Simulation summary

monoclinic Nb2TaSiGe5 (space group #5) was studied in DFT-r2SCAN, where its distance from niobium to the closest atom in its first coordination shell equals 2.640 Å and its distance from niobium to the furthest atom in its first coordination sphere equals 2.894 Å. Within DFT-r2SCAN, monoclinic Ca2NbN3 (space group #15) is found to have a distance from niobium to the closest atom in its first coordination shell of 1.875 Å and a distance from niobium to the furthest atom in its first coordination sphere of 2.016 Å. Within DFT-r2SCAN, cubic ordered Nb3In0.5Ga0.5 (space group #200) (uniaxial strain ε = +1.2% along [111]) (remark: doubtful: the cells may differ in a second way, such as a distortion that only some of them made, so their differences needn't come from the stated change) is found to have a distance from niobium to the closest atom in its first coordination shell of 2.548 Å and a distance from niobium to the furthest atom in its first coordination sphere of 3.273 Å. Hf2Nb3Te4 (space group Cm) was studied in DFT-r2SCAN, where its distance from niobium to the closest atom in its first coordination shell equals 2.845 Å and its distance from niobium to the furthest atom in its first coordination sphere equals 3.068 Å. Within DFT-r2SCAN, monoclinic NbTe2 (space group C2/m) is found to have a distance from niobium to the closest atom in its first coordination shell of 2.675 Å and a distance from niobium to the furthest atom in its first coordination sphere of 2.932 Å. NbSn3S5Se3 (space group Cm) was studied in DFT-r2SCAN, where its distance from niobium to the closest atom in its first coordination shell equals 2.424 Å and its distance from niobium to the furthest atom in its first coordination sphere equals 2.788 Å. Within HSE06+D3, NbOBrI2 (space group C2/m) is found to have a distance from niobium to the closest atom in its first coordination shell of 1.919 Å and a distance from niobium to the furthest atom in its first coordination sphere of 1.919 Å. Within DFT-r2SCAN, monoclinic NbPt (space group #10) is found to have a distance from niobium to the closest atom in its first coordination shell of 2.796 Å and a distance from niobium to the furthest atom in its first coordination sphere of 2.998 Å.